Simulation summary

With r²SCAN, we obtain for the (100) surface of Y4Co4Ga in C2/m a vacuum work function of 2.58 eV.
Calculations on orthorhombic Zn16Be16OTe31 in Imm2, No. 44 with HSEsol yield a calculated bandgap energy of 2.45 eV.
Calculations on copper at an interstitial site in monoclinic Ba2Hf3O8 in C2/m, No. 12 with r²SCAN yield a change in total magnetic moment of the cell on adding one Cu atom of 0.00 Bohr magnetons.
With HSE06, we obtain for trigonal Mg3Si2O5(OH)4 in P31m, No. 157 a calculated bandgap energy of 6.28 eV.
With r2SCAN+rVV10, we obtain for the (100) surface of Ba2CdTe3 in Pnma a surface energy γ of 0.56 J m-2.
Calculations on trigonal AuGaS2 in P3m1, No. 156 with HSE06 with spin-orbit coupling yield a HSE06 direct–fundamental gap difference including SOC of 0.44 eV and an Eg(HSE06) − Eg(HSE06+SOC) of 0.10 eV.
Calculations on the (1 0 1) orthorhombic YCoGe surface in Pnma, No. 62 with r²SCAN yield a vacuum work function of 2.98 eV.
With RPBE, we obtain for the (0 0 1) tetragonal NdCo2Ge2 surface in I4/mmm, No. 139 a RPBE molecular adsorption energy of CO2 of -1.73 eV.